First-principles data

HSE06 on r2SCAN geometries run on a-InGaZnO₄ (low density, 4.75 g/cc), Zn atom (neighbours O at 1.89, 1.90 and 2.04 Å; nearest metal In at 2.83 Å; 1.87 Å from the defect) at an O vacancy (charge +1; the missing O was bonded to 1 In, 1 Ga and 1 Zn; nearest metals Zn at 1.9 Å, In at 2.1 Å, Ga at 2.1 Å, Ga at 3.1 Å and Zn at 3.7 Å) (remark: not checked against measurements; a learned potential made the glass; the isotropic part lacks core polarization; this form is never the stable one in HSE06) finished: isotropic ⁶⁷Zn hyperfine coupling = 70.7 MHz, principal ⁶⁷Zn hyperfine value (smallest in size) = 64.8 MHz, principal ⁶⁷Zn hyperfine value (middle in size) = 65.7 MHz, principal ⁶⁷Zn hyperfine value (largest in size) = 81.7 MHz
r²SCAN run on amorphous indium gallium zinc oxide with an atomic ratio of In:Ga:Zn = 1:1:4, Zn atom (neighbours O at 1.93, 1.95 and 1.99 Å; nearest metal Zn at 2.89 Å; 1.93 Å from the defect) at an O vacancy (charge +1; the missing O was bonded to 4 Zn; nearest metals Zn at 1.8 Å, Zn at 1.9 Å, Zn at 2.0 Å, Zn at 2.3 Å and Ga at 3.5 Å) (remark: not checked against measurements; a learned potential made the glass; the isotropic part lacks core polarization; this form is never the stable one in HSE06) finished: isotropic ⁶⁷Zn hyperfine coupling = 90.0 MHz, principal ⁶⁷Zn hyperfine value (smallest in size) = 81.0 MHz, principal ⁶⁷Zn hyperfine value (middle in size) = 84.0 MHz, principal ⁶⁷Zn hyperfine value (largest in size) = 104 MHz
HSE06 on r2SCAN geometries run on a-Ga-Zn-O (cation ratio Ga:Zn = 1:5), Zn atom (neighbours O at 1.90, 1.93, 1.98 and 2.02 Å; nearest metal Zn at 2.73 Å; 4.25 Å from the defect) at an O vacancy (charge +1; the missing O was bonded to 1 Ga and 3 Zn; nearest metals Ga at 1.7 Å, Zn at 1.8 Å, Zn at 2.8 Å, Zn at 2.8 Å and Zn at 3.1 Å) (remark: not checked against measurements; a learned potential made the glass; the isotropic part lacks core polarization; this form is never the stable one in HSE06) finished: isotropic ⁶⁷Zn hyperfine coupling = 16.5 MHz, principal ⁶⁷Zn hyperfine value (smallest in size) = 15.6 MHz, principal ⁶⁷Zn hyperfine value (middle in size) = 15.7 MHz, principal ⁶⁷Zn hyperfine value (largest in size) = 18.3 MHz
LAK on r2SCAN geometries run on amorphous indium gallium zinc oxide with an atomic ratio of In:Ga:Zn = 2:1:3, Zn atom (neighbours O at 1.95, 1.98, 2.01 and 2.06 Å; H at 1.88 Å; nearest metal Zn at 2.87 Å; 1.88 Å from the defect) at interstitial H (charge 0; as H on metal; nearest metals Zn at 1.8 Å, Zn at 1.9 Å, Zn at 2.6 Å, Ga at 2.6 Å and Zn at 3.0 Å) (remark: a learned potential made the glass; the structure isn't a minimum in HSE06; the isotropic part lacks core polarization; this form is never the stable one in HSE06) finished: isotropic ⁶⁷Zn hyperfine coupling = -34.1 MHz, principal ⁶⁷Zn hyperfine value (smallest in size) = -21.9 MHz, principal ⁶⁷Zn hyperfine value (middle in size) = -36.7 MHz, principal ⁶⁷Zn hyperfine value (largest in size) = -43.7 MHz
r²SCAN run on amorphous Ga-Zn oxide (Ga:Zn = 1:2), Zn atom (neighbours O at 1.87, 1.91 and 1.92 Å; nearest metal Ga at 2.84 Å; 2.53 Å from the defect) at an O vacancy holding one H (charge 0; as H on metal; the missing O was bonded to 2 Ga and 1 Zn; nearest metals Zn at 1.9 Å, Ga at 2.0 Å, Ga at 2.0 Å, Zn at 2.5 Å and Ga at 3.3 Å) (remark: not checked against measurements; a learned potential made the glass; it may ionize in a larger cell; the isotropic part lacks core polarization; this form is never the stable one in HSE06) finished: isotropic ⁶⁷Zn hyperfine coupling = 50.3 MHz, principal ⁶⁷Zn hyperfine value (smallest in size) = 43.1 MHz, principal ⁶⁷Zn hyperfine value (middle in size) = 44.2 MHz, principal ⁶⁷Zn hyperfine value (largest in size) = 63.8 MHz
LAK on r2SCAN geometries run on amorphous indium gallium zinc oxide with an atomic ratio of In:Ga:Zn = 1:3:6, Zn atom (neighbours O at 1.92, 1.96, 1.97 and 1.98 Å; nearest metal Zn at 2.97 Å; 4.26 Å from the defect) at interstitial H (charge 0; as H on metal; nearest metals Ga at 1.8 Å, Ga at 2.5 Å, Zn at 2.7 Å, Zn at 3.1 Å and Zn at 3.3 Å) (remark: a learned potential made the glass; the isotropic part lacks core polarization; this form is never the stable one in HSE06) finished: isotropic ⁶⁷Zn hyperfine coupling = -10.9 MHz, principal ⁶⁷Zn hyperfine value (smallest in size) = -4.3 MHz, principal ⁶⁷Zn hyperfine value (middle in size) = -12.5 MHz, principal ⁶⁷Zn hyperfine value (largest in size) = -16.1 MHz
HSE06 on r2SCAN geometries run on a-In-Zn-O (cation ratio In:Zn = 1:3), Zn atom (neighbours O at 1.90, 1.97 and 1.99 Å; H at 1.70 Å; nearest metal Zn at 2.85 Å; 1.7 Å from the defect) at interstitial H (charge 0; as H on metal; nearest metals Zn at 1.6 Å, Zn at 1.7 Å, Zn at 2.8 Å, In at 2.9 Å and Zn at 3.4 Å) (remark: a learned potential made the glass; the structure isn't a minimum in HSE06; the isotropic part lacks core polarization; this form is never the stable one in HSE06) finished: isotropic ⁶⁷Zn hyperfine coupling = -23.1 MHz, principal ⁶⁷Zn hyperfine value (smallest in size) = -11.1 MHz, principal ⁶⁷Zn hyperfine value (middle in size) = -25.4 MHz, principal ⁶⁷Zn hyperfine value (largest in size) = -32.7 MHz
LAK on r2SCAN geometries run on a-Ga-Zn-O (cation ratio Ga:Zn = 1:1), Zn atom (neighbours O at 1.92, 1.93, 1.97 and 2.02 Å; nearest metal Ga at 2.93 Å; 4.9 Å from the defect) at an O vacancy holding one H (charge 0; as H on metal; the missing O was bonded to 2 Ga and 1 Zn; nearest metals Ga at 1.9 Å, Ga at 1.9 Å, Zn at 2.0 Å, Ga at 3.6 Å and Ga at 3.6 Å) (remark: not checked against measurements; a learned potential made the glass; it may ionize in a larger cell; the isotropic part lacks core polarization; this form is never the stable one in HSE06) finished: isotropic ⁶⁷Zn hyperfine coupling = 15.4 MHz, principal ⁶⁷Zn hyperfine value (smallest in size) = 14.4 MHz, principal ⁶⁷Zn hyperfine value (middle in size) = 15.1 MHz, principal ⁶⁷Zn hyperfine value (largest in size) = 16.7 MHz